First-principles data

Formula  Space group  System  Theory  Result  lab value
Sr4VCr6O16  Imm2  -  PBE+U  volume per atom 17 Å^3/atom  -
H₂CdO₂  P-3m1  -0.5% biaxial strain parallel to (0001)  r2SCAN+D3(BJ)  length of lattice vector a 3.494 Å; lattice parameter c 4.586 Å; D_calc 5.014 g/cm^3; mean distance to the closest neighbouring atom 1.236 Å; shortest H–neighbor distance in the first coordination shell 0.968 Å; longest H–X distance (X = first-shell neighbor) 0.968 Å  unstrained H2CdO2 (CdI2 type, P-3m1): a = 3.48, c = 4.67 Å; unstrained H2CdO2 (P-3m1): density = 4.8 g/cm³ (298 K)
PbCaTi₂O₆  P4/mmm  at p = 8 GPa  SevenNet-0 (machine-learned potential)  volume per atom 12 Å^3/atom  -
Mo2FeB2  P4/mbm  -  SCAN  magnetic moment 0.5 μ_B/atom  -
Hf₂ZrTiS₈  P2/m  applied [010]–[001] shear of +1.12%  PBE+D3(BJ)  hole conductivity effective mass (directional harmonic mean) 0.553 m0; E_strain 0.072 meV/atom; shear stress τ 0.158 GPa  -
Pt₂Cu₃  P-3m1  -  SevenNet-0 (machine-learned potential)  formation energy 0.1 eV atom⁻¹  -
HfZrMo₂O₈  C222  -  PBEsol  density of states within about 0.4 eV of the Fermi energy 0.347 states/eV per atom; spin polarisation of the electronic states near the Fermi level 69.53 %; maximum atom-resolved spin moment 1.403 μB  -
In₂PN  P-4m2  -  PBE  lowest optical phonon frequency at Γ (imaginary shown as negative) 84.98 cm^-1  -
HfTa₂C₂Si  P3m1  -  PET-OMat-S (machine-learned potential)  bulk modulus K 206 GPa  -
SO₆I₂  C2/c  -  PBE+D3(BJ)  shortest I–neighbor distance in the first coordination shell 1.996 Å; longest I–X distance (X = first-shell neighbor) 2.016 Å  -
RuFe₂Ni  P4/mmm  -  PBEsol  formation energy 0.2 eV atom⁻¹  -
YAgGe  P-62m  -3% [11-20] uniaxial strain, lateral dimensions fixed  r2SCAN  E_strain 10.10 meV/atom; tension-positive uniaxial stress -5.196 GPa  -